magnesium aluminum sulfide (Mg2Al2S5) [P-3m1, #164], temperature: 300 | Boltzmann equation in PET-MAD, on a structure that the potential relaxed and DFT didn't | orientationally averaged κ_ph at T = 300 K from the BTE with MLIP force constants: 10.31 W/(m K) | phonon thermal conductivity in the direction of highest conductivity at 300 K from Boltzmann transport calculations with an ML potential: 15.05 W/(m K) | lattice thermal conductivity along the least conductive direction at 300 K (BTE, machine-learned potential): 0.84 W/(m K) | ratio of largest to smallest principal lattice thermal conductivity at 300 K from the phonon Boltzmann equation with a machine-learnt potential: 17.89 | mean lattice contribution to the thermal conductivity at 300 K with all elements monoisotopic (Boltzmann equation, machine-learnt potential): 10.45 W/(m K) | mean relative phonon linewidth at 300 K (BTE, machine-learning potential): 1.28 %
LiAl(CO3)2 [R-3, #148], temperature: 300, grain: 20 | Boltzmann equation in PET-MAD, on a structure that the potential relaxed and DFT didn't | orientationally averaged κ_ph at T = 300 K from the BTE with MLIP force constants: 8.59 W/(m K) | phonon thermal conductivity in the direction of highest conductivity at 300 K from Boltzmann transport calculations with an ML potential: 10.71 W/(m K) | lattice thermal conductivity along the least conductive direction at 300 K (BTE, machine-learned potential): 4.34 W/(m K) | ratio of largest to smallest principal lattice thermal conductivity at 300 K from the phonon Boltzmann equation with a machine-learnt potential: 2.47 | mean lattice contribution to the thermal conductivity at 300 K with all elements monoisotopic (Boltzmann equation, machine-learnt potential): 8.63 W/(m K) | mean relative phonon linewidth at 300 K (BTE, machine-learning potential): 4.50 %
CaCO3 [R-3c], temperature: 300 | Boltzmann equation in PET-MAD, on a structure that the potential relaxed and DFT didn't | orientationally averaged κ_ph at T = 300 K from the BTE with MLIP force constants: 3.55 W/(m K) | phonon thermal conductivity in the direction of highest conductivity at 300 K from Boltzmann transport calculations with an ML potential: 3.74 W/(m K) | lattice thermal conductivity along the least conductive direction at 300 K (BTE, machine-learned potential): 3.46 W/(m K) | ratio of largest to smallest principal lattice thermal conductivity at 300 K from the phonon Boltzmann equation with a machine-learnt potential: 1.08 | mean lattice contribution to the thermal conductivity at 300 K with all elements monoisotopic (Boltzmann equation, machine-learnt potential): 3.57 W/(m K) | mean relative phonon linewidth at 300 K (BTE, machine-learning potential): 4.01 % [experiment: thermal conductivity = 3.4 W/(m K) (calcite, 295 K)]
lutetium silver telluride (LuAgTe2) [P3m1, #156], temperature: 300 | Boltzmann equation in PET-MAD, on a structure that the potential relaxed and DFT didn't | orientationally averaged κ_ph at T = 300 K from the BTE with MLIP force constants: 0.665 W/(m K) | phonon thermal conductivity in the direction of highest conductivity at 300 K from Boltzmann transport calculations with an ML potential: 0.76 W/(m K) | lattice thermal conductivity along the least conductive direction at 300 K (BTE, machine-learned potential): 0.47 W/(m K) | ratio of largest to smallest principal lattice thermal conductivity at 300 K from the phonon Boltzmann equation with a machine-learnt potential: 1.64 | mean lattice contribution to the thermal conductivity at 300 K with all elements monoisotopic (Boltzmann equation, machine-learnt potential): 0.67 W/(m K) | mean relative phonon linewidth at 300 K (BTE, machine-learning potential): 6.70 %
Cu2CoSiO5 [C2/m], temperature: 300 | Boltzmann equation in PET-OMat, on a structure that the potential relaxed and DFT didn't (remark: without scattering by spins) | orientationally averaged κ_ph at T = 300 K from the BTE with MLIP force constants: 2.61 W/(m K) | phonon thermal conductivity in the direction of highest conductivity at 300 K from Boltzmann transport calculations with an ML potential: 4.02 W/(m K) | lattice thermal conductivity along the least conductive direction at 300 K (BTE, machine-learned potential): 1.64 W/(m K) | ratio of largest to smallest principal lattice thermal conductivity at 300 K from the phonon Boltzmann equation with a machine-learnt potential: 2.45 | mean lattice contribution to the thermal conductivity at 300 K with all elements monoisotopic (Boltzmann equation, machine-learnt potential): 2.62 W/(m K) | a-axis lattice thermal conductivity at 300 K (BTE, machine-learned potential): 2.43 W/(m K)
InGeSe [R-3m, #166], temperature: 300, grain: 20 | Boltzmann equation in PET-MAD, on a structure that the potential relaxed and DFT didn't | orientationally averaged κ_ph at T = 300 K from the BTE with MLIP force constants: 11.39 W/(m K) | phonon thermal conductivity in the direction of highest conductivity at 300 K from Boltzmann transport calculations with an ML potential: 16.30 W/(m K) | lattice thermal conductivity along the least conductive direction at 300 K (BTE, machine-learned potential): 1.55 W/(m K) | ratio of largest to smallest principal lattice thermal conductivity at 300 K from the phonon Boltzmann equation with a machine-learnt potential: 10.51 | mean lattice contribution to the thermal conductivity at 300 K with all elements monoisotopic (Boltzmann equation, machine-learnt potential): 11.90 W/(m K) | mean relative phonon linewidth at 300 K (BTE, machine-learning potential): 0.65 %
zinc-blende InAs, temperature: 300, grain: 20 | Boltzmann equation in PET-MAD, on a structure that the potential relaxed and DFT didn't | orientationally averaged κ_ph at T = 300 K from the BTE with MLIP force constants: 23.73 W/(m K) | phonon thermal conductivity in the direction of highest conductivity at 300 K from Boltzmann transport calculations with an ML potential: 23.73 W/(m K) | lattice thermal conductivity along the least conductive direction at 300 K (BTE, machine-learned potential): 23.73 W/(m K) | ratio of largest to smallest principal lattice thermal conductivity at 300 K from the phonon Boltzmann equation with a machine-learnt potential: 1.00 | mean lattice contribution to the thermal conductivity at 300 K with all elements monoisotopic (Boltzmann equation, machine-learnt potential): 23.77 W/(m K) | mean relative phonon linewidth at 300 K (BTE, machine-learning potential): 1.28 % [experiment: thermal conductivity = 26 W/(m K) (zincblende, 298 K)]
VCoB3 [Cmcm], temperature: 300 | Boltzmann equation in PET-MAD, on a structure that the potential relaxed and DFT didn't (remark: without scattering by electrons; metallic, and in good metals electrons carry most of the heat; the lattice part leaves out scattering by electrons, so may be too high) | orientationally averaged κ_ph at T = 300 K from the BTE with MLIP force constants: 35.89 W/(m K) | phonon thermal conductivity in the direction of highest conductivity at 300 K from Boltzmann transport calculations with an ML potential: 40.63 W/(m K) | lattice thermal conductivity along the least conductive direction at 300 K (BTE, machine-learned potential): 30.10 W/(m K) | ratio of largest to smallest principal lattice thermal conductivity at 300 K from the phonon Boltzmann equation with a machine-learnt potential: 1.35 | mean lattice contribution to the thermal conductivity at 300 K with all elements monoisotopic (Boltzmann equation, machine-learnt potential): 36.53 W/(m K) | a-axis lattice thermal conductivity at 300 K (BTE, machine-learned potential): 40.63 W/(m K)
Sc2GeSe [I4_1/amd, #141], temperature: 300 | Boltzmann equation in PET-MAD, on a structure that the potential relaxed and DFT didn't (remark: without scattering by electrons; metallic, and in good metals electrons carry most of the heat; the lattice part leaves out scattering by electrons, so may be too high) | orientationally averaged κ_ph at T = 300 K from the BTE with MLIP force constants: 13.36 W/(m K) | phonon thermal conductivity in the direction of highest conductivity at 300 K from Boltzmann transport calculations with an ML potential: 16.27 W/(m K) | lattice thermal conductivity along the least conductive direction at 300 K (BTE, machine-learned potential): 7.56 W/(m K) | ratio of largest to smallest principal lattice thermal conductivity at 300 K from the phonon Boltzmann equation with a machine-learnt potential: 2.15 | mean lattice contribution to the thermal conductivity at 300 K with all elements monoisotopic (Boltzmann equation, machine-learnt potential): 14.27 W/(m K) | a-axis lattice thermal conductivity at 300 K (BTE, machine-learned potential): 16.27 W/(m K)
cadmium titanium oxide (CdTi2O5) [Cmcm, #63], temperature: 300 | Boltzmann equation in PET-MAD, on a structure that the potential relaxed and DFT didn't | orientationally averaged κ_ph at T = 300 K from the BTE with MLIP force constants: 2.84 W/(m K) | phonon thermal conductivity in the direction of highest conductivity at 300 K from Boltzmann transport calculations with an ML potential: 3.73 W/(m K) | lattice thermal conductivity along the least conductive direction at 300 K (BTE, machine-learned potential): 2.27 W/(m K) | ratio of largest to smallest principal lattice thermal conductivity at 300 K from the phonon Boltzmann equation with a machine-learnt potential: 1.64 | mean lattice contribution to the thermal conductivity at 300 K with all elements monoisotopic (Boltzmann equation, machine-learnt potential): 2.84 W/(m K) | mean relative phonon linewidth at 300 K (BTE, machine-learning potential): 7.12 %
kesterite Ag2ZnSnTe4, temperature: 300 | Boltzmann equation in PET-MAD, on a structure that the potential relaxed and DFT didn't | orientationally averaged κ_ph at T = 300 K from the BTE with MLIP force constants: 1.85 W/(m K) | phonon thermal conductivity in the direction of highest conductivity at 300 K from Boltzmann transport calculations with an ML potential: 1.87 W/(m K) | lattice thermal conductivity along the least conductive direction at 300 K (BTE, machine-learned potential): 1.84 W/(m K) | ratio of largest to smallest principal lattice thermal conductivity at 300 K from the phonon Boltzmann equation with a machine-learnt potential: 1.02 | mean lattice contribution to the thermal conductivity at 300 K with all elements monoisotopic (Boltzmann equation, machine-learnt potential): 1.86 W/(m K) | mean relative phonon linewidth at 300 K (BTE, machine-learning potential): 3.15 %
calcium bismuth telluride (Ca3Bi2Te6) [R-3m, #166], temperature: 300 | Boltzmann equation in PET-MAD, on a structure that the potential relaxed and DFT didn't | orientationally averaged κ_ph at T = 300 K from the BTE with MLIP force constants: 1.59 W/(m K) | phonon thermal conductivity in the direction of highest conductivity at 300 K from Boltzmann transport calculations with an ML potential: 2.23 W/(m K) | mean lattice contribution to the thermal conductivity at 300 K with all elements monoisotopic (Boltzmann equation, machine-learnt potential): 1.61 W/(m K) | mean relative phonon linewidth at 300 K (BTE, machine-learning potential): 1.85 % | proportion of lattice thermal conductivity due to interband phonon tunnelling at 300 K (Boltzmann transport, machine-learned interatomic potential): 12.80 % | four-phonon scattering rate normalized to the total rate for heat-carrying phonons at 300 K (BTE with MLP force constants): 8.6 %
strontium scandium gallium oxide (Sr3ScGaO6) [R-3c, #167], temperature: 300 | Boltzmann equation in PET-OMat, on a structure that the potential relaxed and DFT didn't | orientationally averaged κ_ph at T = 300 K from the BTE with MLIP force constants: 4.85 W/(m K) | phonon thermal conductivity in the direction of highest conductivity at 300 K from Boltzmann transport calculations with an ML potential: 6.91 W/(m K) | lattice thermal conductivity along the least conductive direction at 300 K (BTE, machine-learned potential): 3.82 W/(m K) | ratio of largest to smallest principal lattice thermal conductivity at 300 K from the phonon Boltzmann equation with a machine-learnt potential: 1.81 | mean lattice contribution to the thermal conductivity at 300 K with all elements monoisotopic (Boltzmann equation, machine-learnt potential): 4.87 W/(m K) | mean relative phonon linewidth at 300 K (BTE, machine-learning potential): 2.89 %
ZnTe [F-43m], temperature: 300 | Boltzmann equation in PET-MAD, on a structure that the potential relaxed and DFT didn't | orientationally averaged κ_ph at T = 300 K from the BTE with MLIP force constants: 27.99 W/(m K) | phonon thermal conductivity in the direction of highest conductivity at 300 K from Boltzmann transport calculations with an ML potential: 27.99 W/(m K) | lattice thermal conductivity along the least conductive direction at 300 K (BTE, machine-learned potential): 27.99 W/(m K) | ratio of largest to smallest principal lattice thermal conductivity at 300 K from the phonon Boltzmann equation with a machine-learnt potential: 1.00 | mean lattice contribution to the thermal conductivity at 300 K with all elements monoisotopic (Boltzmann equation, machine-learnt potential): 29.33 W/(m K) | mean relative phonon linewidth at 300 K (BTE, machine-learning potential): 1.00 % [experiment: thermal conductivity = 0.18 W/(cm K) (300 K, lattice part)]
LiGe3SbTe5 [Cm], temperature: 300 | Boltzmann equation in PET-MAD, on a structure that the potential relaxed and DFT didn't | orientationally averaged κ_ph at T = 300 K from the BTE with MLIP force constants: 0.87 W/(m K) | phonon thermal conductivity in the direction of highest conductivity at 300 K from Boltzmann transport calculations with an ML potential: 1.23 W/(m K) | lattice thermal conductivity along the least conductive direction at 300 K (BTE, machine-learned potential): 0.574 W/(m K) | ratio of largest to smallest principal lattice thermal conductivity at 300 K from the phonon Boltzmann equation with a machine-learnt potential: 2.14 | mean lattice contribution to the thermal conductivity at 300 K with all elements monoisotopic (Boltzmann equation, machine-learnt potential): 0.88 W/(m K) | mean relative phonon linewidth at 300 K (BTE, machine-learning potential): 4.68 %
silver aluminum tin selenide (AgAlSnSe4) [I-4, #82], temperature: 300 | Boltzmann equation in PET-MAD, on a structure that the potential relaxed and DFT didn't | orientationally averaged κ_ph at T = 300 K from the BTE with MLIP force constants: 2.43 W/(m K) | phonon thermal conductivity in the direction of highest conductivity at 300 K from Boltzmann transport calculations with an ML potential: 2.64 W/(m K) | lattice thermal conductivity along the least conductive direction at 300 K (BTE, machine-learned potential): 2.33 W/(m K) | ratio of largest to smallest principal lattice thermal conductivity at 300 K from the phonon Boltzmann equation with a machine-learnt potential: 1.14 | mean lattice contribution to the thermal conductivity at 300 K with all elements monoisotopic (Boltzmann equation, machine-learnt potential): 2.45 W/(m K) | mean relative phonon linewidth at 300 K (BTE, machine-learning potential): 2.05 %
ZnNiMnO4 [P4322], temperature: 300, grain: 20 | Boltzmann equation in PET-OMat, on a structure that the potential relaxed and DFT didn't | orientationally averaged κ_ph at T = 300 K from the BTE with MLIP force constants: 20.49 W/(m K) | phonon thermal conductivity in the direction of highest conductivity at 300 K from Boltzmann transport calculations with an ML potential: 21.73 W/(m K) | lattice thermal conductivity along the least conductive direction at 300 K (BTE, machine-learned potential): 19.87 W/(m K) | ratio of largest to smallest principal lattice thermal conductivity at 300 K from the phonon Boltzmann equation with a machine-learnt potential: 1.09 | mean lattice contribution to the thermal conductivity at 300 K with all elements monoisotopic (Boltzmann equation, machine-learnt potential): 20.91 W/(m K) | mean relative phonon linewidth at 300 K (BTE, machine-learning potential): 0.99 %
vanadium oxide (V8O) [P4_2/mnm, #136], temperature: 300 | Boltzmann equation in PET-MAD, on a structure that the potential relaxed and DFT didn't (remark: without scattering by electrons; metallic, and in good metals electrons carry most of the heat; the lattice part leaves out scattering by electrons, so may be too high) | orientationally averaged κ_ph at T = 300 K from the BTE with MLIP force constants: 24.66 W/(m K) | phonon thermal conductivity in the direction of highest conductivity at 300 K from Boltzmann transport calculations with an ML potential: 32.23 W/(m K) | lattice thermal conductivity along the least conductive direction at 300 K (BTE, machine-learned potential): 20.87 W/(m K) | ratio of largest to smallest principal lattice thermal conductivity at 300 K from the phonon Boltzmann equation with a machine-learnt potential: 1.54 | mean lattice contribution to the thermal conductivity at 300 K with all elements monoisotopic (Boltzmann equation, machine-learnt potential): 24.67 W/(m K) | a-axis lattice thermal conductivity at 300 K (BTE, machine-learned potential): 20.87 W/(m K)
magnesium molybdenum nitride (Mg3MoN4) [Pmn2_1, #31], temperature: 300 | Boltzmann equation in PET-MAD, on a structure that the potential relaxed and DFT didn't | orientationally averaged κ_ph at T = 300 K from the BTE with MLIP force constants: 36.63 W/(m K) | phonon thermal conductivity in the direction of highest conductivity at 300 K from Boltzmann transport calculations with an ML potential: 40.11 W/(m K) | lattice thermal conductivity along the least conductive direction at 300 K (BTE, machine-learned potential): 30.56 W/(m K) | ratio of largest to smallest principal lattice thermal conductivity at 300 K from the phonon Boltzmann equation with a machine-learnt potential: 1.31 | mean lattice contribution to the thermal conductivity at 300 K with all elements monoisotopic (Boltzmann equation, machine-learnt potential): 39.38 W/(m K) | mean relative phonon linewidth at 300 K (BTE, machine-learning potential): 0.70 %
V2Si2O7 [P-1, #2], temperature: 300 | Boltzmann equation in PET-OMat, on a structure that the potential relaxed and DFT didn't (remark: without scattering by spins) | orientationally averaged κ_ph at T = 300 K from the BTE with MLIP force constants: 8.03 W/(m K) | phonon thermal conductivity in the direction of highest conductivity at 300 K from Boltzmann transport calculations with an ML potential: 9.47 W/(m K) | lattice thermal conductivity along the least conductive direction at 300 K (BTE, machine-learned potential): 7.16 W/(m K) | ratio of largest to smallest principal lattice thermal conductivity at 300 K from the phonon Boltzmann equation with a machine-learnt potential: 1.32 | mean lattice contribution to the thermal conductivity at 300 K with all elements monoisotopic (Boltzmann equation, machine-learnt potential): 8.04 W/(m K) | a-axis lattice thermal conductivity at 300 K (BTE, machine-learned potential): 7.64 W/(m K)
MgAl2SiN4 [Pmn21], temperature: 300 | Boltzmann equation in PET-MAD, on a structure that the potential relaxed and DFT didn't | orientationally averaged κ_ph at T = 300 K from the BTE with MLIP force constants: 95.19 W/(m K) | phonon thermal conductivity in the direction of highest conductivity at 300 K from Boltzmann transport calculations with an ML potential: 98.44 W/(m K) | lattice thermal conductivity along the least conductive direction at 300 K (BTE, machine-learned potential): 93.41 W/(m K) | ratio of largest to smallest principal lattice thermal conductivity at 300 K from the phonon Boltzmann equation with a machine-learnt potential: 1.05 | mean lattice contribution to the thermal conductivity at 300 K with all elements monoisotopic (Boltzmann equation, machine-learnt potential): 99.18 W/(m K) | mean relative phonon linewidth at 300 K (BTE, machine-learning potential): 0.30 %
CaMnO2 [R-3m], temperature: 300 | Boltzmann equation in PET-OMat, on a structure that the potential relaxed and DFT didn't | orientationally averaged κ_ph at T = 300 K from the BTE with MLIP force constants: 7.77 W/(m K) | phonon thermal conductivity in the direction of highest conductivity at 300 K from Boltzmann transport calculations with an ML potential: 8.47 W/(m K) | lattice thermal conductivity along the least conductive direction at 300 K (BTE, machine-learned potential): 6.38 W/(m K) | ratio of largest to smallest principal lattice thermal conductivity at 300 K from the phonon Boltzmann equation with a machine-learnt potential: 1.33 | mean lattice contribution to the thermal conductivity at 300 K with all elements monoisotopic (Boltzmann equation, machine-learnt potential): 7.82 W/(m K) | mean relative phonon linewidth at 300 K (BTE, machine-learning potential): 3.79 %
CaV2(AsO4)2F2 [C2], temperature: 300 | Boltzmann equation in PET-OMat, on a structure that the potential relaxed and DFT didn't (remark: without scattering by spins) | orientationally averaged κ_ph at T = 300 K from the BTE with MLIP force constants: 2.30 W/(m K) | phonon thermal conductivity in the direction of highest conductivity at 300 K from Boltzmann transport calculations with an ML potential: 2.59 W/(m K) | lattice thermal conductivity along the least conductive direction at 300 K (BTE, machine-learned potential): 1.83 W/(m K) | ratio of largest to smallest principal lattice thermal conductivity at 300 K from the phonon Boltzmann equation with a machine-learnt potential: 1.42 | mean lattice contribution to the thermal conductivity at 300 K with all elements monoisotopic (Boltzmann equation, machine-learnt potential): 2.30 W/(m K) | a-axis lattice thermal conductivity at 300 K (BTE, machine-learned potential): 2.27 W/(m K)
Mn3WO6 [R-3], temperature: 300 | Boltzmann equation in PET-OMat, on a structure that the potential relaxed and DFT didn't (remark: without scattering by spins) | orientationally averaged κ_ph at T = 300 K from the BTE with MLIP force constants: 1.96 W/(m K) | phonon thermal conductivity in the direction of highest conductivity at 300 K from Boltzmann transport calculations with an ML potential: 2.00 W/(m K) | lattice thermal conductivity along the least conductive direction at 300 K (BTE, machine-learned potential): 1.88 W/(m K) | ratio of largest to smallest principal lattice thermal conductivity at 300 K from the phonon Boltzmann equation with a machine-learnt potential: 1.07 | mean lattice contribution to the thermal conductivity at 300 K with all elements monoisotopic (Boltzmann equation, machine-learnt potential): 1.96 W/(m K) | a-axis lattice thermal conductivity at 300 K (BTE, machine-learned potential): 2.00 W/(m K)
Ba4ZrO6 [R-3c], temperature: 300 | Boltzmann equation in PET-MAD, on a structure that the potential relaxed and DFT didn't | orientationally averaged κ_ph at T = 300 K from the BTE with MLIP force constants: 1.45 W/(m K) | phonon thermal conductivity in the direction of highest conductivity at 300 K from Boltzmann transport calculations with an ML potential: 1.89 W/(m K) | lattice thermal conductivity along the least conductive direction at 300 K (BTE, machine-learned potential): 1.23 W/(m K) | ratio of largest to smallest principal lattice thermal conductivity at 300 K from the phonon Boltzmann equation with a machine-learnt potential: 1.53 | mean lattice contribution to the thermal conductivity at 300 K with all elements monoisotopic (Boltzmann equation, machine-learnt potential): 1.45 W/(m K) | mean relative phonon linewidth at 300 K (BTE, machine-learning potential): 4.60 %
CaAl4O7 [C2/c], temperature: 300 | Boltzmann equation in PET-MAD, on a structure that the potential relaxed and DFT didn't | orientationally averaged κ_ph at T = 300 K from the BTE with MLIP force constants: 8.46 W/(m K) | phonon thermal conductivity in the direction of highest conductivity at 300 K from Boltzmann transport calculations with an ML potential: 11.32 W/(m K) | lattice thermal conductivity along the least conductive direction at 300 K (BTE, machine-learned potential): 5.93 W/(m K) | ratio of largest to smallest principal lattice thermal conductivity at 300 K from the phonon Boltzmann equation with a machine-learnt potential: 1.91 | mean lattice contribution to the thermal conductivity at 300 K with all elements monoisotopic (Boltzmann equation, machine-learnt potential): 8.49 W/(m K) | mean relative phonon linewidth at 300 K (BTE, machine-learning potential): 1.28 %
Ca2BN [C2/m], temperature: 300 | Boltzmann equation in PET-MAD, on a structure that the potential relaxed and DFT didn't (remark: without scattering by electrons; metallic, and in good metals electrons carry most of the heat; the lattice part leaves out scattering by electrons, so may be too high) | orientationally averaged κ_ph at T = 300 K from the BTE with MLIP force constants: 6.24 W/(m K) | phonon thermal conductivity in the direction of highest conductivity at 300 K from Boltzmann transport calculations with an ML potential: 8.70 W/(m K) | lattice thermal conductivity along the least conductive direction at 300 K (BTE, machine-learned potential): 1.94 W/(m K) | ratio of largest to smallest principal lattice thermal conductivity at 300 K from the phonon Boltzmann equation with a machine-learnt potential: 4.47 | mean lattice contribution to the thermal conductivity at 300 K with all elements monoisotopic (Boltzmann equation, machine-learnt potential): 6.34 W/(m K) | a-axis lattice thermal conductivity at 300 K (BTE, machine-learned potential): 2.00 W/(m K)
LaSc3B4O12 [R32], temperature: 300 | Boltzmann equation in PET-MAD, on a structure that the potential relaxed and DFT didn't | orientationally averaged κ_ph at T = 300 K from the BTE with MLIP force constants: 2.44 W/(m K) | phonon thermal conductivity in the direction of highest conductivity at 300 K from Boltzmann transport calculations with an ML potential: 2.67 W/(m K) | lattice thermal conductivity along the least conductive direction at 300 K (BTE, machine-learned potential): 2.32 W/(m K) | ratio of largest to smallest principal lattice thermal conductivity at 300 K from the phonon Boltzmann equation with a machine-learnt potential: 1.15 | mean lattice contribution to the thermal conductivity at 300 K with all elements monoisotopic (Boltzmann equation, machine-learnt potential): 2.46 W/(m K) | mean relative phonon linewidth at 300 K (BTE, machine-learning potential): 4.35 % [experiment: LaSc3B4O12 (monoclinic, C2/c): thermal conductivity = 3.2 W/(m K) (single crystal, 300 K, undoped)]
barium lutetium yttrium oxide (BaLuYO4) [Pnma, #62], temperature: 300 | Boltzmann equation in PET-MAD, on a structure that the potential relaxed and DFT didn't | orientationally averaged κ_ph at T = 300 K from the BTE with MLIP force constants: 5.35 W/(m K) | phonon thermal conductivity in the direction of highest conductivity at 300 K from Boltzmann transport calculations with an ML potential: 8.83 W/(m K) | lattice thermal conductivity along the least conductive direction at 300 K (BTE, machine-learned potential): 3.37 W/(m K) | ratio of largest to smallest principal lattice thermal conductivity at 300 K from the phonon Boltzmann equation with a machine-learnt potential: 2.62 | mean lattice contribution to the thermal conductivity at 300 K with all elements monoisotopic (Boltzmann equation, machine-learnt potential): 5.36 W/(m K) | mean relative phonon linewidth at 300 K (BTE, machine-learning potential): 2.18 %
gadolinium hafnium oxide (Gd2HfO5) [Cmcm, #63], temperature: 300 | Boltzmann equation in PET-OMat, on a structure that the potential relaxed and DFT didn't (remark: without scattering by spins) | orientationally averaged κ_ph at T = 300 K from the BTE with MLIP force constants: 7.76 W/(m K) | phonon thermal conductivity in the direction of highest conductivity at 300 K from Boltzmann transport calculations with an ML potential: 9.12 W/(m K) | lattice thermal conductivity along the least conductive direction at 300 K (BTE, machine-learned potential): 5.49 W/(m K) | ratio of largest to smallest principal lattice thermal conductivity at 300 K from the phonon Boltzmann equation with a machine-learnt potential: 1.66 | mean lattice contribution to the thermal conductivity at 300 K with all elements monoisotopic (Boltzmann equation, machine-learnt potential): 7.79 W/(m K) | a-axis lattice thermal conductivity at 300 K (BTE, machine-learned potential): 9.12 W/(m K)
barium chromium oxide (BaCr2O4) [Pmmn, #59], temperature: 300 | Boltzmann equation in PET-OMat, on a structure that the potential relaxed and DFT didn't (remark: without scattering by spins) | orientationally averaged κ_ph at T = 300 K from the BTE with MLIP force constants: 12.92 W/(m K) | phonon thermal conductivity in the direction of highest conductivity at 300 K from Boltzmann transport calculations with an ML potential: 16.98 W/(m K) | lattice thermal conductivity along the least conductive direction at 300 K (BTE, machine-learned potential): 5.31 W/(m K) | ratio of largest to smallest principal lattice thermal conductivity at 300 K from the phonon Boltzmann equation with a machine-learnt potential: 3.20 | mean lattice contribution to the thermal conductivity at 300 K with all elements monoisotopic (Boltzmann equation, machine-learnt potential): 13.19 W/(m K) | a-axis lattice thermal conductivity at 300 K (BTE, machine-learned potential): 16.49 W/(m K)
In2Ge2O7 [Fd-3m], temperature: 300 | Boltzmann equation in PET-MAD, on a structure that the potential relaxed and DFT didn't | orientationally averaged κ_ph at T = 300 K from the BTE with MLIP force constants: 3.15 W/(m K) | phonon thermal conductivity in the direction of highest conductivity at 300 K from Boltzmann transport calculations with an ML potential: 3.15 W/(m K) | lattice thermal conductivity along the least conductive direction at 300 K (BTE, machine-learned potential): 3.15 W/(m K) | ratio of largest to smallest principal lattice thermal conductivity at 300 K from the phonon Boltzmann equation with a machine-learnt potential: 1.00 | mean lattice contribution to the thermal conductivity at 300 K with all elements monoisotopic (Boltzmann equation, machine-learnt potential): 3.16 W/(m K) | mean relative phonon linewidth at 300 K (BTE, machine-learning potential): 4.54 %